DFT results

1. tetragonal Ni2O4Zn (#88): r2SCAN density 5.98 g/cm³, ΔE vs. competing phases -36 meV atom⁻¹, cohesive energy 4.41 eV/atom
2. hexagonal P4Rh6Y (#174): r2SCAN density 8.76 g/cm³, ΔE vs. competing phases 47 meV atom⁻¹, cohesive energy 5.56 eV/atom, DOS(EF) 0.39 per eV per atom
3. Tl3TaSe4 (I-43m): r²SCAN+rVV10 density 7.55 g/cm³, ΔE vs. competing phases -40 meV atom⁻¹, cohesive energy 3.95 eV/atom
4. Sc2O2S (P63/mmc): r2SCAN density 3.78 g/cm³, ΔE vs. competing phases -34 meV atom⁻¹, cohesive energy 6.68 eV/atom
5. tetragonal Ag2AsCuSe4 (#82): r²SCAN+rVV10 density 5.81 g/cm³, ΔE vs. competing phases 34 meV atom⁻¹, cohesive energy 3.14 eV/atom, DOS(EF) 0.01 per eV per atom
6. B2 ScCd (Pm-3m): r2SCAN density 5.98 g/cm³, ΔE vs. competing phases -66 meV atom⁻¹, DOS(EF) 0.80 per eV per atom
7. cubic triiron silicide (#223): r2SCAN density 6.99 g/cm³, ΔE vs. competing phases -28 meV atom⁻¹, cohesive energy 4.88 eV/atom, DOS(EF) 0.39 per eV per atom [experiment: Fe3Si (cubic, Fm-3m): density = 7.23 g/cm³]
8. tetragonal CuI4Na5 (#139): r²SCAN+rVV10 density 3.60 g/cm³, ΔE vs. competing phases 181 meV atom⁻¹, cohesive energy 2.56 eV/atom
9. tetragonal AlCu2GaS4 (#82): r2SCAN density 3.95 g/cm³, ΔE vs. competing phases 1 meV atom⁻¹, cohesive energy 4.09 eV/atom
10. orthorhombic AcPd2Tl (#51): r2SCAN density 11.21 g/cm³, ΔE vs. competing phases -34 meV atom⁻¹, cohesive energy 4.17 eV/atom, DOS(EF) 0.39 per eV per atom
11. monoclinic SSe3Sn3 (#11): r2SCAN density 4.86 g/cm³, ΔE vs. competing phases 46 meV atom⁻¹, cohesive energy 3.30 eV/atom
12. orthorhombic Sc5Si6 (#65): r2SCAN density 3.34 g/cm³, ΔE vs. competing phases 29 meV atom⁻¹, cohesive energy 5.13 eV/atom, DOS(EF) 0.37 per eV per atom
13. tetragonal BiNbTi2 (#131): LDA density 9.30 g/cm³, ΔE vs. competing phases 72 meV atom⁻¹, DOS(EF) 1.72 per eV per atom
14. epsilon-FeSi (P213): LDA density 6.69 g/cm³, ΔE vs. competing phases -89 meV atom⁻¹ [experiment: density = 6.1 g/cm³ (300 K)]
15. Mo3Si4 (I4/mmm): r2SCAN density 6.94 g/cm³, ΔE vs. competing phases 34 meV atom⁻¹, cohesive energy 5.48 eV/atom, DOS(EF) 0.24 per eV per atom
16. rhombohedral B6InNi2Pr4 (#166): r2SCAN density 7.02 g/cm³, ΔE vs. competing phases 41 meV atom⁻¹, DOS(EF) 0.30 per eV per atom
17. Ni3InSnSe2 (R-3m): r²SCAN+rVV10 density 8.02 g/cm³, ΔE vs. competing phases 44 meV atom⁻¹, cohesive energy 4.10 eV/atom, DOS(EF) 0.47 per eV per atom
18. orthorhombic AgSr (#62): r2SCAN density 5.14 g/cm³, ΔE vs. competing phases -34 meV atom⁻¹, cohesive energy 2.62 eV/atom, DOS(EF) 0.57 per eV per atom [experiment: AgSr (orthorhombic, Pnma): density = 5.13 g/cm³ (X-ray diffraction)]
19. NiMnO2F2 (P2/c): r²SCAN+U density 5.03 g/cm³, ΔE vs. competing phases 42 meV atom⁻¹
20. triclinic Cu11O26Ta6 (#2): r²SCAN+U density 7.14 g/cm³, ΔE vs. competing phases 117 meV atom⁻¹
21. Zr4Os (I4/m): r2SCAN density 8.84 g/cm³, ΔE vs. competing phases 6 meV atom⁻¹, cohesive energy 6.40 eV/atom, DOS(EF) 1.07 per eV per atom
22. SrGeSe2 (Pmc21): r²SCAN+rVV10 density 5.11 g/cm³, ΔE vs. competing phases 43 meV atom⁻¹, cohesive energy 4.14 eV/atom
23. triclinic AgF6Pt (#2): r2SCAN density 6.35 g/cm³, ΔE vs. competing phases -80 meV atom⁻¹, cohesive energy 3.21 eV/atom
24. rhombohedral MnO12Sr4Ti3 (#166): r²SCAN+U density 5.26 g/cm³, ΔE vs. competing phases 0 meV atom⁻¹